HSE06 hybrid DFT gives V2Nb2MoWP6 (space group R3) an enthalpy of formation of -0.89 eV/atom.
HSE06 hybrid DFT predicts that FrMgI3 (space group P63/mmc) has an enthalpy of formation of -1.48 eV/atom.
vdW-DF2 gives LiSeAsS (space group Pm) an enthalpy of formation of -0.71 eV/atom.
r2SCAN+D3(BJ)-ATM gives Al4PSb3 (space group P-4m2) an enthalpy of formation of -0.31 eV/atom.